Computed values

| formula | method | remark | thermochemical onset at 0 K [eV] |
|---|---|---|---|
| the gas-phase ion-pair formation e⁻ + LaCl2(OSiMe3) → LaCl2⁺ + OSiMe3⁻ + e⁻ | PBE0-D3(BJ)//ωB97X-D3(BJ) | not checked against measurements | 8.76 |
| gas-phase ion-pair formation e⁻ + AsMe2(NHtBu) → AsMe(NHtBu)⁺ + CH3⁻ + e⁻ | ωB97M-V//ωB97X-D3(BJ) | not checked against measurements | 8.87 |